DFT results

short-circuited W(110)/Hf₀.₅Zr₀.₅O₂(001)/W(110) capacitor with a polar Pca2_1 film, 8 cation planes thick, ordered alloy, bcc W strained to fit the film, abrupt single-domain model, polarization counted from cubic fluorite, with Nb in place of all the outermost cations and 1/2 O added for each outermost cation at its top interface by PBEsol on r²SCAN+rVV10 geometries (remark: not checked against measurements; such voltages were far off in lab checks, mostly with the wrong sign) -> built-in voltage Vbi (top minus bottom electron barrier, D = 0) -0.09 V
tetragonal BaTiO₃(001) thin film (space group P4mm) with iridium (001) top and bottom electrodes shorted together, 16 cation planes thick, ending in TiO2 below and BaO above, fcc Ir strained to fit the film, abrupt single-domain model by r²SCAN+rVV10 (remark: not checked against measurements; carriers spilled into the film in r2SCAN+rVV10, so barriers and fields reflect a pinned band edge, not the interface; such voltages were far off in lab checks, mostly with the wrong sign) -> built-in voltage Vbi (top minus bottom electron barrier, D = 0) 0.32 V
a shorted capacitor of polar (Pca21) Hf0.5Zr0.5O2 (001) between Mo(110) electrodes, 8 cation planes thick, ordered alloy, bcc Mo strained to fit the film, abrupt single-domain model, polarization counted from cubic fluorite, with Y in place of all the outermost cations and 1/2 O removed for each outermost cation at its top interface by LDA on r²SCAN+rVV10 geometries (remark: not checked against measurements; such voltages were far off in lab checks, mostly with the wrong sign) -> built-in voltage Vbi (top minus bottom electron barrier, D = 0) 0.70 V
short-circuited Ru(0001)/Hf₀.₅Zr₀.₅O₂(111)/Ru(0001) capacitor with a polar Pca2_1 film, 6 cation planes thick, ordered alloy, hcp Ru strained to fit the film, abrupt single-domain model, polarization counted from cubic fluorite, with W in place of all the outermost cations and 1 O added for each outermost cation at its top interface by PBEsol on r²SCAN+rVV10 geometries (remark: not checked against measurements; such voltages were far off in lab checks, mostly with the wrong sign) -> built-in voltage Vbi (top minus bottom electron barrier, D = 0) -0.27 V
Al(111)/wz-Al₀.₆₇Sc₀.₃₃N(0001)/Al(111) heterostructure under short-circuit conditions, 8 cation planes thick, ordered alloy with zigzag chains of the rarer cation, fcc Al strained to fit the film, abrupt single-domain model, with 1 N removed and 1 O added for each outermost cation at its top interface by r²SCAN+rVV10 (remark: not checked against measurements; an electrode reconstructed; carriers spilled into the film in r2SCAN+rVV10, so barriers and fields reflect a pinned band edge, not the interface; such voltages were far off in lab checks, mostly with the wrong sign) -> built-in voltage Vbi (top minus bottom electron barrier, D = 0) -0.88 V
tetragonal PbTiO₃(001) thin film (space group P4mm) with platinum (001) top and bottom electrodes shorted together, 16 cation planes thick, ending in TiO2 below and PbO above, fcc Pt strained to fit the film, abrupt single-domain model by PBEsol on r²SCAN+rVV10 geometries (remark: not checked against measurements; a band edge is near the Fermi level in r2SCAN+rVV10, so carriers may spill into the film; such voltages were far off in lab checks, mostly with the wrong sign) -> built-in voltage Vbi (top minus bottom electron barrier, D = 0) 0.57 V
tetragonal-phase (P4mm) BaTiO₃(001) with RuO₂-terminated SrRuO₃(001) top and bottom contacts shorted together, 17 cation planes thick, ending in BaO, cubic perovskite SrRuO3 strained to fit the film, abrupt single-domain model, with Pb in place of all the outermost cations at its top interface by PBEsol on r²SCAN+rVV10 geometries (remark: not checked against measurements; sensitive to spin; a band edge may be pinned at the Fermi level; a band edge is near the Fermi level in r2SCAN+rVV10, so carriers may spill into the film; such voltages were far off in lab checks, mostly with the wrong sign) -> built-in voltage Vbi (top minus bottom electron barrier, D = 0) -0.06 V
shorted capacitor of wurtzite Al0.67Sc0.33N (0001) on Ti-ended TiN(111) and under Al(111), 8 cation planes thick, ordered alloy with zigzag chains of the rarer cation, rock-salt TiN and fcc Al strained to fit the film, abrupt single-domain model by PBEsol on r²SCAN+rVV10 geometries (remark: not checked against measurements; the bottom electrode is strained by up to 5.6%; an electrode reconstructed; such voltages were far off in lab checks, mostly with the wrong sign) -> built-in voltage Vbi (top minus bottom electron barrier, D = 0) -0.13 V